First-principles data

Crystal  Case  Method  Remark  Result
C2H2 on the Si-terminated (111) surface of C54-phase TiSi2  -  rev-vdW-DF2  this method missed its lab check  adsorption energy E_ads (negative = bound) -2.47 eV; E_f (vs. CH4(g), H2(g)) 2.04 eV
dried amorphous SiO2, with strained, exposed Si and 1.4 free OH per nm²  Si atom (bonded to 3 H and N; one of 3 alike) of intact adsorbed trisilylamine, coverage 0.69 per nm²  HSE06 ΔSCF on r2SCAN+rVV10 geometries  its lab check passed, but had no case like this; one small patch, and a learned potential made the glass; the surface is metastable, as it has a lower form; at best metastable, as a reacted form is lower  Si 2p3/2 binding energy (referenced to the vacuum level of the adsorbate-free surface, calibrated to one measured line) 107.83 eV; XPS chemical shift of Si 2p3/2 from the substrate component -1.02 eV
amorphous mixed oxide of indium, gallium and zinc in the atomic proportions 1:3:6  O atom (neighbours Zn at 1.91 Å (which has 4 O), Zn at 1.95 Å (4 O), Zn at 2.08 Å (5 O), In at 2.15 Å (5 O); 4.81 Å from the defect) at interstitial H (charge 0; as H on metal; nearest metals Zn at 1.7 Å, Zn at 1.7 Å, Zn at 2.6 Å, Zn at 3.3 Å and Ga at 3.4 Å)  DFT (r2SCAN)  a learned potential made the glass; the structure isn't a minimum in HSE06; this form is never the stable one in HSE06  s-projected atomic spin population (PAW sphere) 0.002 electrons; α minus β p-electron population in the atom's PAW sphere 0.088 electrons
HfF4 (100) surface  reaction Hf* + 4 F* + 3 Hacac(g) → Hf vacancy + HfF(acac)3(g) + 3 HF(g) at a top Hf atom (originally bonded to 6 F), 1.52 nm² surface cell  HSE06-D3(BJ)//r2SCAN+rVV10  r2SCAN+rVV10 missed its lab check on which materials etch  overall reaction energy per removed atom 2.99 eV